DFT results

non-spin-polarized r2SCAN+rVV10//rev-vdW-DF2 in VASP run on reaction CH3CH(CH3)O* → CH3CHCH3* + O* on Al3Ti(110) (remark: the same calculation in rev-vdW-DF2 missed its lab check; these minima needn't be the lowest) finished: forward barrier from the local minimum just before the transition state = 0.822 eV, reverse barrier from the local minimum just after the transition state = 0.061 eV
non-spin-polarized r2SCAN+rVV10//rev-vdW-DF2 in VASP run on elementary step Ru(CH2C(CH)CH2)(ads) → Ru(ads) + CH2C(CH)CH2(ads) on the Ru(10-15) surface (remark: the same calculation in rev-vdW-DF2 missed its lab check; these minima needn't be the lowest) finished: forward barrier from the local minimum just before the transition state = 0.596 eV, reverse barrier from the local minimum just after the transition state = 0.063 eV